DFT results

cubic TaGe₃ in No. 223 was studied in DFT (PBE), where its density ρ equals 9.532 g/cm3, its average nearest-neighbor distance equals 2.666 angstrom, its cell parameter a equals 5.180 angstrom and its mean distance between the tantalum site and the 12 closest atoms equals 2.895 angstrom.

2H-CuInO₂ in No. 194 (+1.6% biaxial strain parallel to (11-20)) was studied in DFT (PBEsol) (remark: doubtful: the gap is so narrow that the bands may be inverted), where its average electron effective mass equals 0.47 mₑ.

t-ZrO₂ was studied in DFT (r2SCAN) (remark: doubtful: two programs disagree under PBEsol), where its softest optical mode frequency at q = 0 (negative if unstable) equals 102.1 cm⁻¹.

trigonal ordered TiS₁.₅Te₀.₅ in No. 156 was studied in vdW-DF-cx (remark: doubtful), where its mean density of states in a window of roughly ±0.4 eV centred on EF equals 0.605 states/eV per atom.

AlB2-type ZrB₂ in No. 191 was studied in PET-MAD-S 1.6 (machine-learned potential) (remark: without LO-TO splitting), where its top zone-centre optical mode equals 676 cm⁻¹.

hexagonal Sc₂InAlO₆ in No. 187 (fixed Sc₂YAlO₆ cell) was studied in hybrid DFT (HSE06), where its computed band-gap energy equals 3.80 eV.

Within rSCAN, a sheet of MoSSe (+1% biaxial strain in its plane) is found to have an average electron effective mass of 0.45 mₑ.

Within DFT (PBEsol), VO₂(R) (uniaxial [001] strain of +2.4%) is found to have a cell parameter a of 4.508 angstrom, a unit cell dimension c of 2.874 angstrom, a density ρ of 4.716 g/cm3, an average nearest-neighbor distance of 1.914 angstrom, a minimum distance from O to its nearest neighbors of 1.914 angstrom and a largest O–ligand distance in the first coordination shell of 1.920 angstrom. In the lab, unstrained VO2 (C4 (rutile type), P42/mnm) shows a density of 4.65 g/cm³. In the lab, unstrained VO2 (tetragonal, P42/mnm) shows a = 4.549 Å.

trigonal InAl₂P₂As in No. 156 (sheared by +3.38% between the [1-100] and [11-20] axes) was studied in PBE+D3(BJ), where its hole eff. mass (directional harmonic avg.) equals 0.214 mₑ.

A 2D slab of GaAs was studied in PBE+D3 (remark: without LO-TO splitting), where its top zone-centre optical mode equals 309 cm⁻¹.

Within PET-OMat-S (machine-learned potential), trigonal Ni₇Ge₂Si₂ in No. 156 is found to have a volume per atom of 12.0 Å³ per atom.

A sheet of HfZrSe10 was studied in DFT-LDA, where its workfunction equals 5.18 eV.

orthorhombic ordered Ge₀.₅Si₀.₅O₂ in No. 65 (+1.5% biaxial strain parallel to (001)) was studied in DFT (PBE), where its volume per atom equals 9.1 Å³ per atom.

ZrTi2N3 in Immm (-3% uniaxial strain along [010], other dimensions held) was studied in DFT (PBE), where its average nearest-neighbor distance equals 2.118 angstrom, its minimum distance from Ti to its nearest neighbors equals 2.110 angstrom and its largest Ti–ligand distance in the first coordination shell equals 2.218 angstrom.

Within r²SCAN+D3(BJ), Al2SeS in P-6m2 (P-6m2 order with 33% unlike pairs) is found to have a cell parameter a of 3.647 angstrom, a unit cell dimension c of 16.12 angstrom, a density ρ of 2.951 g/cm3 and an average nearest-neighbor distance of 2.373 angstrom.

trigonal GaBNP in No. 156 was studied in PBEsol+D3, where its mean density of states in a window of roughly ±0.2 eV centred on EF equals 0.216 states/eV per atom.